Calculated properties

Task: estimate the DFT (PBE) result for Cs2LiGaH5F [Cm, No. 8] (remark: doubtful: the cell and its end members may not have kept one structure).
Answer: Cs2LiGaF6–Cs2LiGaH6 mixing energy (P-3m1 endmembers as reference) -36.22 meV per atom

Task: estimate the DFT-LDA result for Cs2LiGaHF5 [Cm, No. 8].
Answer: Cs2LiGaF6–Cs2LiGaH6 mixing energy (P-3m1 endmembers as reference) -21.28 meV per atom